Computed values

LaTiIr2Ga (space group I-4m2) | DFT-PBEsol | softest optical mode frequency at q = 0 (negative if unstable) 84.52 cm^-1 | phonon-limited in-plane resistivity ρab at 300 K 53.31 μΩ-cm | phonon-induced electrical resistivity in the c direction at 300 K 124.8 μΩ-cm | λep 0.646 | mean free path of electrons at 300 K 2.390 nm